{"formula": "monoclinic Zr4HfThGe2O16(010)", "sg": "#3", "xc": "r2SCAN", "γ_surf [J m-2]": 1.52}
{"formula": "RbTe2O6", "sg": "P63mc", "xc": "r2SCAN", "ΔEf [eV/atom]": -1.28}
{"formula": "tetragonal SnMg6Ca3GeSi3", "sg": "#99", "xc": "r2SCAN", "magnetic moment [μ_B/atom]": 0.00}
{"formula": "trigonal GaAsHBr", "sg": "#156", "xc": "r2SCAN+rVV10", "ΔEf [eV/atom]": -0.42}
{"formula": "α-ditantalum carbide(01-11)", "xc": "r2SCAN", "electron work function [eV]": 4.46}
{"formula": "orthorhombic SnCdHgS4", "sg": "#74", "case": "carriers: holes, per-atom: 0.1", "xc": "r2SCAN", "r2SCAN Tc for p-type doping of 0.1 holes per atom [K]": 0.0, "anisotropic Tc at a doping of 0.1 holes per atom (r2SCAN) [K]": 0.0, "r2SCAN electron-phonon coupling constant λ at a doping of 0.1 holes per atom": 0.31, "logarithmic average frequency of the Eliashberg function α²F(ω) from r2SCAN with 0.1 doped holes per atom [meV]": 11.1}
{"formula": "rhombohedral Hf6MgY2O16", "sg": "#148", "case": "temperature: 300, grain: 20, mass of: Y, mass: 178.5", "xc": "Boltzmann equation in r2SCAN, with Y's mass set to 178.5", "orientationally averaged lattice thermal conductivity κ_lat with boundary scattering in 20 nm grains and the mass of one element changed (r²SCAN-BTE, T = 300 K) [W/(m·K)]": 1.75}
{"formula": "TbAs", "sg": "Fm-3m", "experimental value": "formation enthalpy = -75 kcal/mol (NaCl structure)", "xc": "r2SCAN", "ΔEf [eV/atom]": -1.83}
{"formula": "Bi2Sn2Se5", "sg": "P-3m1", "experimental value": "Bi2Sn2Se5 (orthorhombic): density = 6.7046 g/cm³ (calculated from X-ray cell)", "xc": "HSE06+D3", "calculated minimum vertical gap between the valence and conduction bands [eV]": 0.38, "density [g cm⁻³]": 7.26, "ΔE vs. competing phases [meV/atom]": 19}
{"formula": "CuMg5O6", "sg": "C2", "case": "temperature: 300", "xc": "Boltzmann equation in PET-OMat, on a structure that the potential relaxed and DFT didn't", "average fractional linewidth Γ/ω at room temperature from the phonon BTE with an ML potential [%]": 1.28, "wave-like tunneling fraction of κL at room temperature from the Boltzmann transport equation with a machine learning potential [%]": 14.18, "4-phonon scattering normalised by total scattering for heat-transporting modes at room temperature (phonon Boltzmann equation, MLFF) [%]": 8.1, "phonon mean-free-path at a normalised accumulated thermal conductivity of 0.5 at room temperature (Peierls–Boltzmann equation, ML interatomic potential) [nm]": 8.1}
{"formula": "hexagonal Ta2MgN3(21-30)", "sg": "#193", "xc": "r2SCAN", "electron work function [eV]": 3.40}
{"formula": "BiIr3S6", "sg": "P-31c", "xc": "r2SCAN", "magnetic moment [μ_B/atom]": 0.00}
{"formula": "orthorhombic TiGeO4", "sg": "#65", "case": "temperature: 300, grain: 20", "xc": "r2SCAN", "c-axis phonon thermal conductivity κph at room temperature (Boltzmann transport equation, r²SCAN meta-GGA) [W/(m·K)]": 28.75}
{"formula": "orthorhombic sulfuryl dichloride(101)", "sg": "#43", "xc": "r2SCAN+rVV10", "remark": "may be polar", "γ_surf [J m-2]": 0.19}
{"formula": "KB3S5", "sg": "P1", "xc": "r2SCAN+rVV10", "calculated Kane parameter Ep for the transition across the lowest direct bandgap [eV]": 0.96}
{"formula": "MgPtO3", "sg": "C2/m", "xc": "r2SCAN", "κph,a (300 K, r2SCAN BTE) [W/(m·K)]": 11.44, "κ_lat,b (300 K, BTE, r2SCAN) [W/(m·K)]": 13.80, "c-axis phonon thermal conductivity κph at room temperature (Boltzmann transport equation, r²SCAN meta-GGA) [W/(m·K)]": 5.10, "mean free path above which phonons carry half of the heat at room temperature (Boltzmann transport, r²SCAN) [nm]": 36.3, "isotopically pure average lattice thermal conductivity at room temperature (r2SCAN, BTE) [W/(m·K)]": 9.84, "four-phonon (4ph) share of scattering among the phonons responsible for heat transport at room temperature from the Peierls–Boltzmann equation in r2SCAN [%]": 7.8}